Computed values

Formula	Space group	Case	Method	Remark	κ<sub>L</sub> at 200 K [W/(m·K)]	κ<sub>L</sub> at 400 K [W/(m·K)]	κ<sub>L</sub> at 600 K [W/(m·K)]
alpha-Al2O3	R-3c	C on Al's site, charge -1, no free-carrier scattering, 1e20 defects/cm³, averaged over directions	r2SCAN + T-matrix and Boltzmann transport	this method missed its lab check on dopants that give free carriers; the defect's scattering is probably a little low	50.6	22.2	15.1